DFT results

compound; space group; case; theory; remark; result; lab value
rock-salt barium sulfide; Fm3̄m, No. 225; -; r2SCAN+rVV10; -; magnetization M 0.00 μ_B/atom; -
Mo₂Tl₂TeO₉; C2/c, No. 15; -; r2SCAN+rVV10; -; volume 15.7 Å^3/atom; -
In₂GeSe; I4̄2d, No. 122; neutral Ge vacancy (VGe); r2SCAN+rVV10; -; vacancy-induced Δμ_tot 0.00 μ_B; -
praseodymium aluminum germanide (Pr₂Al₂Ge); Immm, No. 71; (010) surface plane; r2SCAN; -; surface energy per unit area 0.71 J m-2; -
hafnium tin oxide (HfSnO₄); Cmmm, No. 65; -; r2SCAN; -; "theoretical density 8.09 g/cc; signed distance to the hull of all other phases (positive above) 26 meV per atom; cohesive energy 6.31 eV/atom"; -
scandium gallium nitride (Sc₃GaN); Pm3̄m, No. 221; native N interstitial (Nᵢ); r2SCAN; -; "binding energy (BE) of one additional N atom 1.60 eV; lattice volume expansion due to a single nitrogen interstitial 4.3 Å^3; total magnetic moment of the cell with one extra N atom relative to the pristine cell 0.00 μ_B"; -
CaTaO2N; Pnma; -; HSE06; -; calculated band-gap energy 1.85 eV; optical gap 2.4 eV (perovskite, powder, 298 K, diffuse reflectance onset)
Zr₆ON₂; P3̄1m, No. 162; (112̄1) surface plane, slab: large; RPBE; -; RPBE ΔE_ads(*H) -1.20 eV; -
GaCdSbS; Pmn2₁, No. 31; (010) surface plane; r2SCAN+rVV10; -; IP 4.64 eV; -
HgPbB₄C₁₆N₁₆; P3̄m1, No. 164; -; HSE06+D3; -; formation energy from the elements 0.37 eV/atom; -
dysprosium platinum arsenide (DyPtAs); P6₃/mmc, No. 194; -; r2SCAN; 4f moments left out; magnetization M 0.00 μ_B/atom; -
Fe₂Ca₂Ge₂N; C2/m, No. 12; neutral N vacancy (VN); r2SCAN; -; vacancy-induced Δμ_tot 0.00 μ_B; -
Al₈Cd₁₅Ag₈SrS₃₂; I4̄, No. 82; -; r2SCANh; -; volume 23.5 Å^3/atom; -
Rb-Ag-Pb compound Rb₃AgPb₄; Pmmn, No. 59; -; r2SCAN; -; volume 41.9 Å^3/atom; -
lead magnesium oxide (Pb₂MgO₃); Pnma, No. 62; -; r2SCAN; -; magnetization M 0.00 μ_B/atom; -
HgAg₄Ge₂S₇; Cc, No. 9; -; r2SCAN; -; ε_∞ (r2SCAN) 7.19; -
Zn₂MgSe₂S; Cmc2₁, No. 36; -; r2SCAN+rVV10; -; "rigidity modulus 25 GPa; Young's modulus 66 GPa"; -
YMoN2; Pnma; -; r2SCAN; -; "elongation of the Wulff shape 1.07; Wulff shape flatness 1.031; area fraction of the dominant facet family in the Wulff shape 24 %; Wulff-shape surface energy Σγ_hkl A_hkl/ΣA_hkl 1.87 J m-2; ΔE_f (5 nm particle) -1.135 eV/atom; ECS sphericity 0.95"; -
AsTeS₂; P1, No. 1; -; vdW-DF-cx; -; volume 27.1 Å^3/atom; -
CaAu2Sn3; C2/m; -; r2SCAN; -; formation energy from the elements -0.39 eV/atom; -
scandium iridium oxide (ScIrO₄); P2₁/c, No. 14; H interstitial (Hᵢ); r2SCAN; -; "binding energy (BE) of one additional H atom 1.08 eV; lattice volume expansion due to a single hydrogen interstitial 2.9 Å^3; total magnetic moment of the cell with one extra H atom relative to the pristine cell 1 μ_B"; -
Al₄Si₂O₉HF₃; Pc, No. 7; -; r2SCAN; -; "theoretical density 3.52 g/cc; signed distance to the hull of all other phases (positive above) 4 meV per atom; cohesive energy 6.05 eV/atom"; Al2SiO4F1.5(OH)0.5 (alloy, topaz, Pnma): density 3.532 g/cm³ (natural, 15.48% F, 2.45% water)
calcium platinum nitride (Ca₂PtN₂); C2/m, No. 12; -; r2SCAN+rVV10; -; magnetization M 0.00 μ_B/atom; -
scandium gallium rhodium fluoride (Sc₈Ga₇RhF₄₈); R3̄, No. 148; treated as non-magnetic; r2SCAN+U; -; theoretical density 3.63 g/cc; -